DFT results

r2SCAN+rVV10 with HSE06 band edges gives a manganese dopant on a cadmium site (Mn(Cd)) in Cd8Te7Se (F-43m, No. 216) (16e site (0.13, 0.13, 0.13)) a number of unpaired electrons (q = 0) of 5.
r2SCAN with HSE06 band edges gives a phosphorus dopant on a nitrogen site (P(N)) in BN (F-43m, No. 216) a number of unpaired electrons (q = +1) of 1 and a number of unpaired electrons (q = 0) of 0.00.
r2SCAN with HSE06 band edges predicts that a titanium dopant on an aluminum site (Ti(Al)) in rhombohedral Al4C3 (6c position, (x, y, z) = (0, 0, 0.13)) (remark: further charges may be stable) has a number of unpaired electrons (q = +1) of 0.00 and a number of unpaired electrons (q = 0) of 1.
r2SCAN with HSE06 band edges gives a bismuth vacancy (V(Bi)) in orthorhombic BiTaO4 a number of unpaired electrons (q = +3) of 0.00, a number of unpaired electrons (q = +2) of 1, a number of unpaired electrons (q = +1) of 2 and a number of unpaired electrons (q = -3) of 0.00.
r2SCAN with HSE06 band edges predicts that Mo vacancy in MgMoN2 (P63/mmc) (remark: further charges may be stable) has a number of unpaired electrons (q = -1) of 1, a number of unpaired electrons (q = -2) of 2 and a number of unpaired electrons (q = -3) of 1.
r2SCAN with HSE06 band edges gives interstitial Li in Li2(OH)I (Pnma) (remark: further charges may be stable) a number of unpaired electrons (q = +1) of 0.00 and a number of unpaired electrons (q = 0) of 1.
r2SCAN with HSE06 band edges gives a magnesium vacancy (V(Mg)) in Bi2Mg4O9 (P-3c1, No. 165) (4d site at (1/3, 2/3, 0.31)) (remark: further charges may be stable) a number of unpaired electrons (q = +3) of 1, a number of unpaired electrons (q = +2) of 0.00, a number of unpaired electrons (q = +1) of 1, a number of unpaired electrons (q = -1) of 1 and a number of unpaired electrons (q = -2) of 0.00.
r2SCAN+rVV10 with HSE06 band edges predicts that an oxygen dopant on an arsenic site (O(As)) in BaSr2As2 (P-3m1, No. 164) has a number of unpaired electrons (q = +1) of 0.00 and a number of unpaired electrons (q = 0) of 1.
r2SCAN with HSE06 band edges predicts that a nitrogen dopant on an oxygen site (N(O)) in Dy2OS2 (Pnma, No. 62) has a number of unpaired electrons (q = +1) of 0.00, a number of unpaired electrons (q = 0) of 1 and a number of unpaired electrons (q = -1) of 0.00.
r2SCAN with HSE06 band edges predicts that a zirconium-on-yttrium antisite (Zr(Y)) in Y4Zr3O12 (P-1, No. 2) (Wyckoff position 2i (0.39, 0.7, 0.87)) (remark: further charges may be stable) has a number of unpaired electrons (q = +1) of 0.00, a number of unpaired electrons (q = 0) of 1, a number of unpaired electrons (q = -2) of 1 and a number of unpaired electrons (q = -3) of 0.00.
r2SCAN+rVV10 with HSE06 band edges predicts that Sr on Ag's site in CsAgO (I4/mmm) has a number of unpaired electrons (q = +1) of 0.00 and a number of unpaired electrons (q = 0) of 1.
r2SCAN with HSE06 band edges gives Al on Zr's site in Zr3O3N2 (Cmcm) (site 4c at 0 0.19 0.25) (remark: further charges may be stable) a number of unpaired electrons (q = 0) of 1 and a number of unpaired electrons (q = -1) of 0.00.
r2SCAN with HSE06 band edges predicts that a beryllium dopant on a boron site (Be(B)) in Ca2B6O11 (P21/c, No. 14) (4e site (0.01, 0.25, 0.99)) (remark: further charges may be stable) has a number of unpaired electrons (q = 0) of 1 and a number of unpaired electrons (q = -1) of 0.00.
r2SCAN with HSE06 band edges predicts that O vacancy in Bi12SiO20 (I23) (site 8c at 0.41 0.41 0.41) has a number of unpaired electrons (q = +2) of 0.00, a number of unpaired electrons (q = +1) of 1 and a number of unpaired electrons (q = 0) of 0.00.
r2SCAN+rVV10 with HSE06 band edges gives a nitrogen dopant on a selenium site (N(Se)) in BaGa2Se4 (Cccm, No. 66) (8l site at (0.24, 0.91, 0)) a number of unpaired electrons (q = +1) of 2, a number of unpaired electrons (q = 0) of 1 and a number of unpaired electrons (q = -1) of 0.00.
r2SCAN with HSE06 band edges gives interstitial hydrogen (H(i)) in scheelite-type KTcO4 a number of unpaired electrons (q = +1) of 0.00 and a number of unpaired electrons (q = 0) of 1.